Computed values

Within r2SCAN ΔSCF, Mg on Al's site next to a vacancy of O in rhombohedral LaAlO3 (R-3c) (charge +1, atom: Mg with 5 O at 1.90 to 1.97 Å, part of the defect) (remark: such values missed their lab check, which had only other elements; the frozen core may make Mg's shifts 10 to 20% too large) is found to have a Mg 2p core-level shift with respect to Mg_Al in the -1 charge state of 0.63 eV, an initial-state contribution to the Mg 2p core-level shift relative to substitutional Mg on the Al site in charge state -1 of 0.66 eV and a final-state relaxation contribution to the Mg 2p BE shift (reference: Mg on the Al sublattice at charge -1) of -0.03 eV. Within HSE06 (relaxed in HSE06) + transition-state theory with r2SCAN prefactors, hydrogen interstitial (H_i) in a-In-Si-Zn-O with In:Si:Zn = 3:1:2 (mean over samples) (remark: a learned potential made the glass; the activation energy is too high, to judge by measurements on In-Ga-Zn oxides) is found to have a log10 D (cm²/s) at 100 °C, EF at the CBM, with trapping in charge state -1 of -17.5, a log10 D (cm²/s) at 200 °C, EF at the CBM, with trapping in charge state -1 of -14.1, a log10 D (cm²/s) at 300 °C, EF at the CBM, with trapping in charge state -1 of -11.9 and a log10 D (cm²/s) at 400 °C, EF at the CBM, with trapping in charge state -1 of -10.4. substitutional P on the Si site with added H near the SiO2/Si(001) interface (2.7 Å into the Si from interface 1) was studied in HSE06 (remark: one site in one model; shallow levels aren't counted; includes a wider rearrangement of the stack), where its equilibrium charge state for any Fermi level position in the Si gap equals 0.00 e. An O atom (bonded to 3 In and 1 Ga at 1.89 to 2.36 Å) in amorphous In-Ga-Zn-O (In:Ga:Zn = 3:2:1) (defect-free, quenched sample 5) was studied in r2SCAN with semicore states (remark: such values missed their lab check; a learned potential made the glass), where its C_Q(¹⁷O) equals 3.14 MHz. Sn silicate Sn-O scission by HF2⁻ (SnF3-OSi(OH)3 cluster, aqueous phase) (3 further explicit waters, etchant at 1 mol/L, a path on which the metal first binds the new group) was studied in ωB97M-V/SMD//B3LYP-D4 (remark: this method missed its lab check; includes the metal's uptake of water; the metal may hold too few waters; forms with a further bridge, which can be much lower, were left out), where its G(INT3) − G(separated reactants) at 25 °C with the bond intact and a new non-water group bound to the metal equals -162.0 kJ/mol, its G_rel of the 4th TS (Sn–O bond-breaking step, 25 °C, separated reactants as reference) equals -114.5 kJ/mol and its ΔGPC relative to isolated reactants (T = 25 °C) equals -170.9 kJ/mol. Within PBE0-D3(BJ)/SMD//B3LYP-D4, the F⁻-assisted reaction Si(OSiH3)3-OH + H2O (aq, Si-O cleavage, SiO2 cluster model) (3 further explicit waters, etchant at 1 mol/L, associative path) (remark: this method missed its lab check) is found to have an overall free-energy barrier ΔG‡ (25 °C, largest climb from the reactants or any earlier minimum) of 69.8 kJ/mol and a log10 k (Eyring, per bond, k in s⁻¹, 25 °C, 1 M etchant) of 0.6. Within r2SCAN, a Ga atom (neighbours O at 1.88, 1.99, 2.03 and 2.06 Å; H at 1.58 Å; nearest metal Zn at 2.92 Å; 1.58 Å from the defect) at an O vacancy holding one H (charge +1; as H on metal; the missing O was bonded to 1 In and 2 Ga; nearest metals Ga at 1.9 Å, Ga at 2.2 Å, In at 2.8 Å, In at 3.4 Å and In at 3.5 Å) in amorphous In-Ga-Zn-O (In:Ga:Zn = 3:1:1) (remark: such values missed their lab check; a learned potential made the glass) is found to have a nuclear quadrupole coupling constant C_Q of ⁷¹Ga of -32.1 MHz and a ηQ of 0.43. The mean spectrum of 8 random O atoms in a-InGaO (In:Ga = 1:5) (defect-free, quenched sample 7, 1 eV broadening, energy scale calibrated to ZnO's measured peak) was studied in LAK with a full core hole on r2SCAN geometries (remark: not checked against measurements; a learned potential made the glass), where its O K-edge XANES peak cross-section (only peak) equals 0.99 Mb. Within r2SCAN+rVV10, ruthenocene (RuCp2) on the adsorbate-free Au(111) surface (coverage 0.86 per nm², intact) (remark: the real surface's reconstruction is left out) is found to have a shortest nonbonded distance from C of the adsorbed species to Au of the substrate surface of 3.04 Å. Within r2SCAN+rVV10//rev-vdW-DF2, the reaction Rh(acac)3* → Rh(acac)2* + acac* on Rh(211) precovered with 0.6 CH3 per nm² (1.78 nm² cell, acac: acetylacetonate) (remark: the same calculation in rev-vdW-DF2 missed its lab check on clean surfaces' barriers; the energy of spin polarization is rev-vdW-DF2's; DFT didn't follow the whole path; the slab's lower magnetic state isn't used) is found to have an activation energy (Ea) relative to the adsorbed reactant state of 0.88 eV. decomposition of adsorbed Hf(NH2)F to adsorbed HfF and adsorbed NH2 on Hf/N-terminated HfN(100) was studied in optB88-vdW//rev-vdW-DF2 (remark: the same calculation in rev-vdW-DF2 missed its lab check), where its activation energy (Ea) relative to the adsorbed reactant state equals 1.49 eV. A B atom (in BCl2; bonded to 2 Cl, and to N of the surface) of the adsorbed product of the step N-H* + BCl3 → N-BCl2* + HCl on (111)-oriented TiN with one NH on every N site of the next growth layer (coverage 1.08 per nm²) was studied in RPBE ΔSCF on r2SCAN+rVV10 geometries (remark: its lab check passed, but had no case like this; an idealized termination; the product may have lower forms), where its B 1s binding energy (referenced to the Fermi level, calibrated to one measured line) equals 191.54 eV. Within r2SCAN+rVV10, the reaction N(surface) + 3 HCl(g) → 3 Cl(surface) + NH3(g) on chlorine-modified β-Si3N4(10-10), obtained from the clean surface by replacing 3.0 N/nm² with 3 Cl apiece (1.32 nm² cell) (remark: not checked against measurements; a rebuilt layer, which a real surface needn't reach; this coverage is unstable against its neighbours, or a lower structure was missed) is found to have a mean energy change of the reaction on going from 2.3 nm⁻² to this coverage of -0.12 eV. The recoil ejection of Cl from the surface of (100) silicon substrate, originally bare with buckled dimers in a p(2×2) pattern, that has taken up 6.8 × 10¹⁴ HCl/cm² (kick along the outward normal to the Cl atom, which has 1 Cl-Si bond to the surface and is outermost, 1.18 nm² cell at 0 K) was studied in r2SCAN molecular dynamics (remark: not checked against measurements), where its estimated asymptotic outward kinetic energy of Cl3Si for an initial recoil energy of 4.811 eV equals 0.06 eV, its estimated asymptotic outward kinetic energy of Cl3Si for an initial recoil energy of 5.329 eV equals 0.33 eV, its estimated asymptotic outward kinetic energy of Cl3Si for an initial recoil energy of 6.163 eV equals 0.46 eV and its estimated asymptotic outward kinetic energy of Cl3Si for an initial recoil energy of 6.502 eV equals 0.46 eV. Within r2SCAN on r2SCAN+rVV10 geometries, a C atom (bonded to H and 2 C, and to Ir of the surface; C-C 1.44 to 1.48 Å, C-surface Ir 2.23 Å) of intact adsorbed RuCp2 on clean Ir(111) (coverage 0.98 per nm²) (remark: partly dissociated, with a bond stretched by over 18%; at best metastable, as a reacted form is lower) is found to have a ground-state Bader charge of C of -0.13 e, a final-state partial charge on C from Bader analysis, including the charge of the core hole of -1.15 e and an extra electrons in the adsorbate's Bader volumes with the core hole relative to the ground state (overestimate of charge transfer) of 0.91. Within RPBE+D4, S diffusion in bulk Cu (remark: the same calculation in r2SCAN missed its lab check) is found to have an energy of S in the substitutional position above its ground-state configuration there of 0.00 eV and a relative energy of the substitutional S–vacancy pair on Cu sites, referenced to the most stable S state there of 1.32 eV. Within CCSD(T)//ωB97X-D3(BJ), dissociative electron ionisation of an isolated HfCl4(AsH3) molecule into HfCl4⁺, neutral AsH3 and 2 outgoing electrons (remark: not checked against measurements) is found to have a minimum energy thermochemically required for the reaction at 0 K of 11.78 eV. Within r2SCAN+rVV10, holmium-doped tetragonal ZrO2 (space group P42/nmc) with Ho on 12.5% of its cation sites and compensating vacancies on 3.12% of its O sites (stress-free, one quasi-random Zr28Ho4O62 cell) (remark: this method missed its lab check; a more distorted form of the stress-free polar phase is lower) is found to have a ΔE relative to the polar Pca2_1 phase of -52.8 meV per formula unit. Within DD-r2SCAN, a Ge–N defect pair (Ge_La–N_O) in hexagonal La2O3 (in its lowest form at each charge) (remark: the supercell may bias an open shell's anisotropy; not checked against measurements) is found to have a min eig(Pij), elastic dipole tensor, q = +3, EF − E_VBM = 0 (positive for expansion) of -6.4 eV, an elastic dipole P_mid (intermediate eigenvalue, positive for outward expansion of the crystal), charge +3, EF = VBM of 2.9 eV and a P_max(q = +3, EF = E_VBM), largest eigenvalue of the elastic dipole tensor (positive = expansion) of 7.7 eV. zinc-blende-type AlN alloyed with Be and Ge at cation fractions of 25% and 25%, respectively (stress-free, one quasi-random Al24Be12Ge12N48 cell) was studied in r2SCAN+rVV10, where its N effective coordination number equals 4.0 and its average bond length lav of N equals 1.856 Å. An In atom (bonded to 5 O; 3.56 Å from the defect) at an O vacancy holding one H (charge +1; as H on metal; the missing O was bonded to 3 In; nearest metals In at 1.7 Å, In at 2.0 Å, In at 3.3 Å, Zn at 3.5 Å and In at 3.6 Å) in a-InZnO (In:Zn = 2:1) was studied in r2SCAN (remark: not checked against measurements; a learned potential made the glass; includes a lasting rearrangement of the glass; without the cell's charged background, about 0.2 eV higher per unit of positive charge; with the core hole its sign may differ), where its In 1s binding energy shift in the initial-state approximation, relative to the In mean in the pristine film equals 0.19 eV and its initial-state chemical shift of the In 1s XPS binding energy from the same atom's defect-free value equals -0.01 eV. BaTiO3 (perovskite, 8 f.u.) with N-for-O substitution (×2) and O vacancy (×1) (lowest arrangement found, stress-free, space group P1) was studied in PBEsol (remark: not checked against measurements), where its lowest non-acoustic phonon frequency at the gamma point (39-atom cell, LO-TO splitting omitted) equals 77 cm^-1 and its highest optic-mode wavenumber at the Brillouin-zone centre (cell of 39 atoms, LO–TO splitting omitted) equals 958 cm^-1. Within optB88-vdW//rev-vdW-DF2, atomic H adsorbed on Si-terminated tetragonal WSi2(112) precovered with 9.6 Si per nm² (1.24 nm² cell) (remark: the same calculation in rev-vdW-DF2 missed its lab check on clean surfaces; the surface itself rearranges) is found to have a formation energy with H2(g) as the reference state of -0.36 eV and a change in adsorption energy relative to the clean surface (positive = weaker binding) of 0.22 eV. An O atom (bonded to 3 Ga; 3.76 Å from the defect) at interstitial H (charge +1; as a hydroxyl; nearest metals Ga at 2.4 Å, Ga at 2.5 Å, Ga at 2.5 Å, Zn at 3.0 Å and Ga at 3.1 Å) in a-GaZnO (Ga:Zn = 5:1) was studied in LAK on r2SCAN geometries (remark: such values missed their lab check; a learned potential made the glass), where its C_Q(¹⁷O) equals 5.83 MHz.